Task: estimate the r2SCAN result for interstitial In in amorphous Y2O3 (q = +1, cell-to-cell mean) (remark: a learned potential made the glass).
Answer: In Bader charge, transition-state configuration of migration 0.65 e, total magnetisation at the diffusion saddle point 0.0 μB, NN distance of In (migration transition state, TS) 2.08 Å and distortion energy of the amorphous matrix at the saddle point for migration 3.48 eV

Q: What does r2SCAN give for In_i in a-SiCN:H ([H] = 21 at.%) (q = +1, cell-to-cell mean) (remark: the glass is a bond-switching model; the guest binds to a flaw of the glass in some cells)?
A: The Bader charge of In in the initial state of the migration is 0.76 e, the M_tot at the migration IS is 0.0 μB, the nearest-neighbor distance of In in the initial state of migration is 2.63 Å and the strain energy of the glass in the initial state of migration is -1.29 eV.

Q: What does r2SCAN give for In diffusing by the vacancy mechanism in molybdenum disilicide (MoSi2) (#139) (Si-site substitutional–vacancy pair, vacancy also on the Si site)?
A: The net Bader charge of the In atom in the transition state is 0.26 e, the μ(In) at the transition state is 0 μB, the relaxation volume ΔV_rel at the transition state is 8.7 Å³, the nearest indium-silicon distance at the transition state is 2.64 Å and the nearest indium-molybdenum distance at the transition state is 2.68 Å.

Q: What does r2SCAN give for the Se_P–Be_In center in zinc blende indium(III) phosphide (#216) (charge 0, atom: In with 3 P at 2.54 to 2.55 Å and 1 Se at 2.71 Å, 2.7 Å from the defect)?
A: The QTAIM atomic charge of In in the ground state is 0.85 e and the change in In Bader charge relative to the perfect crystal is 0.03 e.

Q: What does r2SCAN on r2SCAN+rVV10 geometries give for a surface In atom (bonded to 5 O, and to F of the adsorbate; 1.4 Å below the adsorbate-free surface's top heavy atom; one of 2 alike) beside reacted MoF6 (split into F5MoO (with O from the slab, on In) and F (on In)) on hydroxylated bixbyite In2O3(111) surface with 3.4 bridging OH groups per nm² (coverage = 0.56/nm2) (remark: other products may be lower)?
A: The Q_Bader of In (ground state) is 1.99 e, the final-state partial charge on In from Bader analysis, including the charge of the core hole is 2.43 e and the initial-state In 3d5/2 CLS range over like atoms (max − min) is 0.25 eV.

Q: What does r2SCAN give for an extra In atom in amorphous CaMgSi2O6 (charge 0, mean over cells' lowest sites) (remark: a learned potential made the glass)?
A: The Bader charge of In is 0.61 e and the total spin magnetic moment is 1 μB.